Computed values

Task: estimate the DFT-PBEsol result for chalcopyrite BeSiN₂ (remark: without LO-TO splitting).
Answer: highest optical phonon frequency at Γ 881 1/cm

Task: estimate the HSEsol result for tetragonal Al₂PtIr₂FeTi₂ (#115).
Answer: theoretical energy band gap 0.00 eV

Q: What does DFT-r2SCAN give for tetragonal ordered In₀.₂Al₀.₈Sb (#119) (-2.4% biaxial strain in the (001) plane)?
A: The strain perpendicular to the (001) plane is 2.289 %.

Task: estimate the DFT-PBEsol result for monoclinic SnHgAg₂TeSe₃ (#8).
Answer: theoretical energy band gap 0.00 eV

Task: estimate the revTPSS result for cubic AlNaRb₂Cl₆ (#225).
Answer: photon energy at which the absorption coefficient reaches 10 μm⁻¹ 6.313 eV, reflectance (589 nm) 7.262 %, real refractive index (589 nm) 1.738, imaginary part of the refractive index at 589 nm 0.000, real refractive index (193 nm) 2.095 and imaginary part of the refractive index at 193 nm 0.169

Q: What does HSE06+D3(BJ) give for triclinic ordered In₀.₇₅Ga₀.₂₅BiS (#1)?
A: The direction-averaged hole mass mh (harmonic mean) is 0.234 m_e and the mixing enthalpy with respect to C2/m InBiS and C2/m GaBiS is 1.615 meV per atom.

Task: estimate the r2SCAN-L result for tetragonal AgNi₃Ru₂ (#123).
Answer: electronic DOS in a window of about ±0.2 eV centered on the Fermi energy 1.359 states/eV per atom

Task: estimate the RPA@r2SCAN result for orthorhombic Na₂RbF₃ (#71) (remark: doubtful: it includes the strain energy of another functional's geometry).
Answer: formation energy -2.90 eV atom⁻¹